G0W0@r2SCAN, before the exciton predicts that GeNbCl5F3 (space group P-1) has a one-shot GW bandgap before subtracting the exciton binding energy of 4.34 eV.

G0W0@r2SCAN, before the exciton gives AcGaN$_{2}$ (space group P3$_{1}$21, no. 152) a one-shot GW bandgap before subtracting the exciton binding energy of 3.07 eV.

G0W0@r2SCAN, before the exciton gives CaLu$_{2}$O$_{4}$ (space group Pnma, no. 62) a one-shot GW bandgap before subtracting the exciton binding energy of 6.16 eV.

G0W0@r2SCAN, before the exciton gives cubic ZrOS a one-shot GW bandgap before subtracting the exciton binding energy of 3.80 eV.

G0W0@r2SCAN, before the exciton gives (As2)(S6)2(As4O6)2 (space group R-3m) a one-shot GW bandgap before subtracting the exciton binding energy of 4.24 eV.

G0W0@r2SCAN, before the exciton predicts that SrHg$_{3}$Ti$_{4}$O$_{12}$ (space group C2/m, no. 12) has a one-shot GW bandgap before subtracting the exciton binding energy of 3.04 eV.

G0W0@r2SCAN, before the exciton gives K2Hf3O6(O2) (space group C2/m) a one-shot GW bandgap before subtracting the exciton binding energy of 4.66 eV.

G0W0@r2SCAN, before the exciton gives NaBaTiTaO$_{6}$ (space group R3m, no. 160) a one-shot GW bandgap before subtracting the exciton binding energy of 3.88 eV.

G0W0@r2SCAN, before the exciton gives LiTiO(AsO$_{4}$) (space group C2/c, no. 15) a one-shot GW bandgap before subtracting the exciton binding energy of 4.94 eV.

G0W0@r2SCAN, before the exciton gives YSiBrF$_{4}$ (space group P2$_{1}$/m, no. 11) a one-shot GW bandgap before subtracting the exciton binding energy of 4.73 eV.

G0W0@r2SCAN, before the exciton gives LaGaN$_{2}$ (space group P2$_{1}$/c, no. 14) a one-shot GW bandgap before subtracting the exciton binding energy of 3.90 eV.

G0W0@r2SCAN, before the exciton gives NiAs2S4 (space group P21/c) a one-shot GW bandgap before subtracting the exciton binding energy of 1.25 eV.

G0W0@r2SCAN, before the exciton predicts that Sn23O44 (space group P2/m) has a one-shot GW bandgap before subtracting the exciton binding energy of 1.98 eV.

G0W0@r2SCAN, before the exciton gives Cs$_{3}$Rb$_{5}$(SH)$_{4}$I$_{4}$ (space group R3m, no. 160) a one-shot GW bandgap before subtracting the exciton binding energy of 6.06 eV.

G0W0@r2SCAN, before the exciton predicts that NaAlSi$_{6}$O(CN$_{2}$)$_{4}$N$_{6}$ (space group P2$_{1}$, no. 4) has a one-shot GW bandgap before subtracting the exciton binding energy of 7.10 eV.

G0W0@r2SCAN, before the exciton predicts that Pb4Lu2O7 (space group Iba2) has a one-shot GW bandgap before subtracting the exciton binding energy of 3.87 eV.

G0W0@r2SCAN, before the exciton predicts that YHSe (space group P$\bar{6}$m2, no. 187) has a one-shot GW bandgap before subtracting the exciton binding energy of 2.75 eV.

G0W0@r2SCAN, before the exciton predicts that (Te$_{2}$S$_{2}$)(SO$_{3}$F)$_{2}$ (space group P$\bar{1}$, no. 2) has a one-shot GW bandgap before subtracting the exciton binding energy of 3.15 eV.

G0W0@r2SCAN, before the exciton gives TeSeO$_{4}$ (space group Pmc2$_{1}$, no. 26) a one-shot GW bandgap before subtracting the exciton binding energy of 4.66 eV.

G0W0@r2SCAN, before the exciton predicts that BaSrTi$_{2}$O$_{6}$ (space group P4/mmm, no. 123) has a one-shot GW bandgap before subtracting the exciton binding energy of 3.46 eV.

G0W0@r2SCAN, before the exciton gives Na$_{4}$Zn$_{3}$V$_{3}$O$_{12}$Cl (space group P$\bar{4}$3n, no. 218) a one-shot GW bandgap before subtracting the exciton binding energy of 6.19 eV.

G0W0@r2SCAN, before the exciton gives CsLiGa$_{2}$S$_{2}$Cl$_{4}$ (space group P1, no. 1) a one-shot GW bandgap before subtracting the exciton binding energy of 5.93 eV.

G0W0@r2SCAN, before the exciton gives GeTe$_{2}$Se$_{2}$S$_{6}$O$_{18}$F$_{6}$ (space group P$\bar{1}$, no. 2) a one-shot GW bandgap before subtracting the exciton binding energy of 3.73 eV.

G0W0@r2SCAN, before the exciton gives MoB2S4 (space group P3m1) a one-shot GW bandgap before subtracting the exciton binding energy of 2.08 eV.